r2SCAN+rVV10 gives PbCl2-type EuCl2 a mean phonon frequency (Eu) of 81 cm-1 and a mean phonon frequency (Cl) of 164 cm-1.
r2SCAN meta-GGA gives cubic MgSc2O4 (#227) a mean phonon frequency (Mg) of 314 cm-1, a mean phonon frequency (Sc) of 297 cm-1 and a mean phonon frequency (O) of 436 cm-1.